First-principles data

Q: What does r²SCAN give for TiInSr2S5 in Cmc21?
A: The energy offset ΔE to the next same-spin valence band is 1.54 eV.

Task: estimate the r²SCAN result for SnMgSc6 in P4/mmm.
Answer: electric field gradient V_zz at Mg -0.48 ×10²¹ V/m², magnesium electric field gradient (EFG) asymmetry parameter 0.00, abs(C_Q) for Mg 2.32 MHz, highest NQR transition frequency for Mg 0.697 MHz, electric field gradient V_zz at Sn 0.80 ×10²¹ V/m² and tin electric field gradient (EFG) asymmetry parameter 0.00